Crystal; Symmetry; System; Functional; Result
rhombohedral LaCo6Ni6B6; R-3m; -; r2SCAN meta-GGA; total magnetic moment per atom 0.17 Bohr magnetons per atom
cubic CuBe; Pm-3m; -; r2SCAN+rVV10; theoretical energy band gap 0.00 eV
orthorhombic ZrNbBC; Cmcm; -; DFT (PBE); atomic volume 12.4 Å^3/atom
tetragonal Na2LiPS4; I-42m; -; r2SCAN+rVV10; static k value 10.5
tetragonal PrPd5Cu2(1 0 0); I4/mmm; -; DFT (PBEsol); surface energy γ 1.60 J/m²
rhombohedral BaBr2; R3m; -; at 0 K, r2SCAN; "maximum clamped Pockels coefficient r^S 6.89 pm/V; largest product of refractive index cubed and clamped Pockels coefficient 33.3 pm/V; highest ratio of constant-strain n³r to relative permittivity along the field 5.78 pm/V"
Tl3NbO4; P63; -; r2SCAN meta-GGA; atomic volume 24.5 Å^3/atom
tetragonal TiSiS; P4/nmm; compare: mixture; PBE against the same mixture; PBE energy relative to the mixture of competing phases 35 meV/atom